{"formula": "methylated a-SiO2 representing SiOCH, with surface densities of 2.8 nm⁻² for Si-CH3 and 1.4 nm⁻² for OH", "case": "reaction [C2H3O2]* + Ru(EtCp)(dmpd) → dmpd* + [C2H3O2]Ru(EtCp) (Ru(EtCp)(dmpd) = (2,4-dimethylpentadienyl)(ethylcyclopentadienyl)ruthenium) at a full inhibitor layer of acetic acid (bound by AcOH + OH* → C2H3O2* + H2O; 0.7 per nm²), lateral cell area 1.45 nm², under 10 Pa of gas", "xc": "transition-state theory on ωB97M-V//r2SCAN+rVV10", "remark": "not checked against measurements; a higher saddle may lie on the way; from a constrained structure, not a true saddle; one patch of a glass that a learned potential made; the slab may have a lower form; with estimated vibrations", "lg(k/s⁻¹) for the reaction starting from the adsorbed state, 250 °C": -25.6}